{"formula": "Na5NiO2S", "sg": "P4/mmm", "case": "+2% biaxial strain in the (100) plane, other dimensions held", "xc": "MACE-MPA-0 (machine-learned potential)", "E_strain [meV per atom]": 3.996, "mean biaxial stress (tension positive) [GPa]": 1.535}
{"formula": "WS2", "case": "sheet, +0.75% biaxial strain in its plane", "xc": "GFN1-xTB (tight binding)", "E_strain [meV per atom]": 1.439, "mean normal membrane stress (tension positive) [N/m]": 1.021}
{"formula": "SnSi3C4", "sg": "P3m1", "case": "-1.5% biaxial strain in the (0001) plane", "xc": "DFT (PBEsol)", "E_strain [meV per atom]": 8.310, "mean biaxial stress (tension positive) [GPa]": -7.802}
{"formula": "WTi2SnS8", "sg": "C2/m", "case": "-1% uniaxial strain along [001]", "xc": "PET-MAD-S 1.6 (machine-learned potential)", "E_strain [meV per atom]": 0.481, "σ_uniaxial (tensile > 0) [GPa]": -0.788}
{"formula": "scotlandite (O3PbS)", "case": "-1% uniaxial strain along [001]", "xc": "DFT (PBEsol)", "E_strain [meV per atom]": 0.336, "σ_uniaxial (tensile > 0) [GPa]": -0.625}
{"formula": "ZrSnSSe3", "sg": "P3m1", "case": "+2% biaxial strain in the (0001) plane", "xc": "CHGNet 0.3.0+D3(BJ) (machine-learned potential)", "E_strain [meV per atom]": 3.002, "mean biaxial stress (tension positive) [GPa]": 0.979}
{"formula": "Pt2S6Sn", "sg": "P-31m", "case": "-2% biaxial strain in the (0001) plane", "xc": "SevenNet-l3i5+D3(BJ) (machine-learned potential)", "E_strain [meV per atom]": 7.469, "mean biaxial stress (tension positive) [GPa]": -3.121}
{"formula": "H3KMg", "sg": "Pm-3m", "case": "-0.75% biaxial strain in the (001) plane", "xc": "DFT (PBEsol)", "E_strain [meV per atom]": 0.565, "mean biaxial stress (tension positive) [GPa]": -0.646}
{"formula": "In2NP", "sg": "R3m", "case": "+1% biaxial strain in the (0001) plane", "xc": "PET-OMAD-S (machine-learned potential)", "E_strain [meV per atom]": 1.926, "mean biaxial stress (tension positive) [GPa]": 1.503}
{"formula": "half-Heusler BiNiY", "case": "-1.5% biaxial strain in the (001) plane", "xc": "revPBE", "E_strain [meV per atom]": 6.491, "mean biaxial stress (tension positive) [GPa]": -3.096}
{"formula": "monoclinic AlGaO3", "sg": "C2/m", "case": "+6.75% shear strain between [001] and [010]", "xc": "PET-OMAD-S+D3(BJ) (machine-learned potential)", "E_strain [meV per atom]": 8.277, "stress in shear [GPa]": 3.907}
{"formula": "Mg3Zn5O8", "sg": "P3m1", "case": "+3% shear strain between [11-20] and [0001]", "xc": "PET-OMat-S (machine-learned potential)", "E_strain [meV per atom]": 1.558, "stress in shear [GPa]": 1.322}
{"formula": "BaCaO6Ti2", "sg": "P4/mmm", "case": "-0.75% biaxial strain in the (001) plane", "xc": "PET-MAD-S 1.6+D3(BJ) (machine-learned potential)", "E_strain [meV per atom]": 1.684, "mean biaxial stress (tension positive) [GPa]": -3.047}
{"formula": "Ga5InP6", "sg": "P3m1", "case": "+3.6% shear strain between [1-100] and [11-20]", "xc": "GFN1-xTB (tight binding)", "E_strain [meV per atom]": 3.349, "stress in shear [GPa]": 1.336}
{"formula": "Ge2Si2Sn", "sg": "Cm", "case": "+1% biaxial strain in the (001) plane", "xc": "SevenNet-0 (machine-learned potential)", "E_strain [meV per atom]": 1.204, "mean biaxial stress (tension positive) [GPa]": 0.794}
{"formula": "CsH2O4P", "sg": "P21/m", "case": "-1.5% biaxial strain in the (001) plane", "xc": "PET-MAD-S 1.6 (machine-learned potential)", "E_strain [meV per atom]": 1.346, "mean biaxial stress (tension positive) [GPa]": -1.027}
{"formula": "Cr2O6RbY", "sg": "P4/mmm", "case": "-1.2% uniaxial strain along [100]", "xc": "MACE-MPA-0 (machine-learned potential)", "E_strain [meV per atom]": 0.875, "σ_uniaxial (tensile > 0) [GPa]": -2.016}
{"formula": "HfN5Nb2Zr2", "sg": "R3m", "case": "-0.8% biaxial strain in the (0001) plane", "xc": "MACE-MPA-0 (machine-learned potential)", "E_strain [meV per atom]": 1.646, "mean biaxial stress (tension positive) [GPa]": -2.829}
{"formula": "AlN5Sc2Y2", "sg": "Cm", "case": "-1.2% uniaxial strain along [100]", "xc": "PET-MAD-S 1.6+D3(BJ) (machine-learned potential)", "E_strain [meV per atom]": 1.801, "σ_uniaxial (tensile > 0) [GPa]": -3.997}
{"formula": "MgS", "sg": "P63mc", "case": "-1.5% uniaxial strain along [1-100]", "xc": "MACE-MPA-0 (machine-learned potential)", "E_strain [meV per atom]": 0.880, "σ_uniaxial (tensile > 0) [GPa]": -0.799}
{"formula": "InN2Sc", "sg": "Pmm2", "case": "+1.5% biaxial strain in the (001) plane, other dimensions held", "xc": "MACE-MPA-0 (machine-learned potential)", "E_strain [meV per atom]": 7.130, "mean biaxial stress (tension positive) [GPa]": 6.012}
{"formula": "Fe2GaSb", "sg": "P21", "case": "-0.8% biaxial strain in the (001) plane", "xc": "SevenNet-0 (machine-learned potential)", "E_strain [meV per atom]": 0.764, "mean biaxial stress (tension positive) [GPa]": -1.069}
{"formula": "La2NbO8Ta", "sg": "C2", "case": "-2.25% biaxial strain in the (100) plane, other dimensions held", "xc": "PET-OMat-S+D3(BJ) (machine-learned potential)", "E_strain [meV per atom]": 13.07, "mean biaxial stress (tension positive) [GPa]": -7.198}
{"formula": "C3Si", "sg": "P-4m2", "case": "-1% biaxial strain in the (001) plane", "xc": "DFT (PBEsol)", "E_strain [meV per atom]": 3.381, "mean biaxial stress (tension positive) [GPa]": -6.481}
{"formula": "VW", "sg": "Cmmm", "case": "+2% biaxial strain in the (001) plane, other dimensions held", "xc": "DFT (PBE)", "remark": "doubtful: it includes the strain energy of another functional's geometry", "E_strain [meV per atom]": -5.724}
{"formula": "GeSi2N4", "sg": "Pm", "case": "+1.5% uniaxial strain along [010]", "xc": "PET-OMAD-S (machine-learned potential)", "E_strain [meV per atom]": 3.179, "σ_uniaxial (tensile > 0) [GPa]": 6.088}
{"formula": "BrHg", "sg": "I4/mmm", "case": "-1.6% uniaxial strain along [100]", "xc": "MACE-MPA-0+D3(BJ) (machine-learned potential)", "E_strain [meV per atom]": 0.187, "σ_uniaxial (tensile > 0) [GPa]": -0.120}
{"formula": "ZrTe2", "case": "sheet, +0.5% uniaxial strain along a shortest lattice vector", "xc": "PET-OMAD-S (machine-learned potential)", "E_strain [meV per atom]": 0.182, "2D uniaxial stress σ (positive in tension) [N/m]": 0.241}
{"formula": "WMoSi4", "sg": "P2", "case": "-1.5% biaxial strain in the (001) plane", "xc": "DFT (PBE)", "remark": "doubtful: it includes the strain energy of another functional's geometry", "E_strain [meV per atom]": 18.47}
{"formula": "rock-salt ScN", "sg": "Fm-3m", "case": "-1.6% uniaxial strain along [110]", "xc": "SevenNet-l3i5 (machine-learned potential)", "E_strain [meV per atom]": 3.252, "σ_uniaxial (tensile > 0) [GPa]": -5.731}
{"formula": "Zr2SnPtSe8", "case": "sheet, -1.6% uniaxial strain along a shortest lattice vector", "xc": "DFT (LDA)", "E_strain [meV per atom]": 1.593, "2D uniaxial stress σ (positive in tension) [N/m]": -0.733}
{"formula": "stishovite (O2Si)", "sg": "P42/mnm", "case": "+3% uniaxial strain along [100], other dimensions held", "xc": "BKS (force field)", "E_strain [meV per atom]": 13.12, "σ_uniaxial (tensile > 0) [GPa]": 17.78}